{"compound": "trigonal Fe5Si", "space_group": "P-3m1", "method": "r²SCAN", "Fe 3d PDOS per atom integrated over occupied states": 6.8, "normalized first moment of the occupied Fe 3d projected density of states about EF [eV]": -2.61, "Si 3p PDOS per atom integrated over occupied states": 3.3, "normalized first moment of the occupied Si 3p projected density of states about EF [eV]": -4.70}
{"compound": "tetragonal AlRbSi", "space_group": "P4/nmm", "method": "r²SCAN", "Rb 4p PDOS per atom integrated over occupied states": 6.0, "normalized first moment of the occupied Rb 4p projected density of states about EF [eV]": -12.61, "Al 3p PDOS per atom integrated over occupied states": 1.9, "normalized first moment of the occupied Al 3p projected density of states about EF [eV]": -4.32, "Si 3p PDOS per atom integrated over occupied states": 3.4, "normalized first moment of the occupied Si 3p projected density of states about EF [eV]": -2.13}
{"compound": "monoclinic C18H13BrN2O2", "space_group": "Pc", "method": "r2SCAN+rVV10", "C 2p PDOS per atom integrated over occupied states": 2.7, "C 2p-band center vs. VBM (occupied states) [eV]": -5.40, "H 1s PDOS per atom integrated over occupied states": 0.7, "H 1s-band center vs. VBM (occupied states) [eV]": -6.69, "O 2p PDOS per atom integrated over occupied states": 4.6, "O 2p-band center vs. VBM (occupied states) [eV]": -4.55}
{"compound": "TaNiP8", "space_group": "P-31c", "method": "r²SCAN", "perceptual lightness L*": 76, "CIELAB red-green coordinate a*": 0.00, "b* (CIELAB color)": 3, "CIELAB chroma C*": 3}
{"compound": "monoclinic AlZn2Ca2", "space_group": "C2/m", "method": "r²SCAN", "Ca 3d PDOS at EF (states/eV/Ca atom)": 0.59, "Zn 3d PDOS at EF (states/eV/Zn atom)": 0.009, "Al 3p PDOS at EF (states/eV/Al atom)": 0.63}
{"compound": "orthorhombic Rh2Y3Ge7", "space_group": "Cmmm", "method": "r²SCAN", "400–700 nm absorption cross section per volume of a sphere in water in the small-particle limit [μm²/μm³]": 14, "700–1350 nm absorption cross section per volume of a sphere in water in the small-particle limit [μm²/μm³]": 5.2}
{"compound": "orthorhombic GaIr2YB", "space_group": "Cmcm", "method": "r²SCAN", "DOS at EF [per eV per atom]": 0.39}
{"compound": "monoclinic GaPdCa4", "space_group": "C2/c", "method": "r²SCAN", "ρ × λ (worst axis) [×10⁻¹⁶ Ω m²]": 33.0, "spin polarization of the current [%]": 2}
{"compound": "tetragonal IrRhLaP2", "space_group": "P4/nmm", "method": "r²SCAN", "nearest-neighbour Ir–P distance [Å]": 2.36, "nearest-neighbour Rh–P distance [Å]": 2.49, "nearest-neighbour La–P distance [Å]": 3.14}
{"compound": "tetragonal Al4RuSc5", "space_group": "P4/mmm", "method": "r²SCAN", "mean imaginary part of the interband dielectric function from 800 to 2500 nm": 20}
{"compound": "monoclinic titanyl sulfate", "space_group": "C2/c", "method": "r²SCAN", "mn* at 2° to the bc-plane normal [m_e]": 1.4, "effective mass mn* for electrons 2° away from the c axis [m_e]": 22}
{"compound": "rhombohedral Co3La2Ge", "space_group": "R-3m", "method": "r²SCAN", "La 5d PDOS per atom integrated over occupied states": 2.5, "normalized first moment of the occupied La 5d projected density of states about EF [eV]": -2.37, "La 4f PDOS per atom integrated over occupied states": 0.2, "normalized first moment of the occupied La 4f projected density of states about EF [eV]": -1.49, "Co 3d PDOS per atom integrated over occupied states": 7.7, "normalized first moment of the occupied Co 3d projected density of states about EF [eV]": -2.31}